First-principles data

| crystal | space group | theory | result |
|---|---|---|---|
| YAgSnTe3 | P21/m | r²SCAN+rVV10 | closest Ag–Te contact distance 2.80 Å; closest Y–Te contact distance 3.07 Å; closest Sn–Te contact distance 3.24 Å |
| Mn₁₀ScSi₂ | Cmcm, orthorhombic | DFT-r2SCAN | electron occupation of the 3d subshell per scandium atom 1.9; occupied Sc 3d band center relative to the Fermi level -2.00 eV; electron occupation of the 3d subshell per manganese atom 5.7; occupied Mn 3d band center relative to the Fermi level -2.87 eV; electron occupation of the 3p subshell per silicon atom 3.5; occupied Si 3p band center relative to the Fermi level -4.09 eV |
| chromium dihydride | I4/mmm, tetragonal | DFT-r2SCAN | net magnetic moment μ 0.00 μB per atom |
| AlGaSe₅Sr₂ | Cmc2₁, orthorhombic | r²SCAN+rVV10 | closest Ga–Se contact distance 2.35 Å; closest Al–Se contact distance 2.39 Å; closest Sr–Se contact distance 3.08 Å |
| ordered Cs₁.₅Rb₀.₅ZnGe | Pm, monoclinic | DFT-r2SCAN | average atomic basin volume of cesium from Bader analysis 41.2 Å^3; average atomic basin volume of rubidium from Bader analysis 32.3 Å^3; average atomic basin volume of zinc from Bader analysis 28.0 Å^3; average atomic basin volume of germanium from Bader analysis 45.0 Å^3 |
| AgAu₅Zn₆ | Immm, orthorhombic | DFT-r2SCAN | average interband dielectric loss factor ε″ over the 800–2500 nm band 18 |
| SrTiO3 | R-3c | r²SCAN with spin–orbit coupling | magnitude of the valence-band spin splitting 0.00 meV; α (VB spin splitting) 0.00 eV Å; energy separation of the spin-split conduction bands 0.00 meV; CB spin-splitting coefficient α 0.00 eV Å |
| Li₄P₄Sr₃ | Immm, orthorhombic | r²SCAN with spin–orbit coupling | magnitude of the valence-band spin splitting 0.00 meV; α (VB spin splitting) 0.00 eV Å; energy separation of the spin-split conduction bands 0.00 meV; CB spin-splitting coefficient α 0.00 eV Å |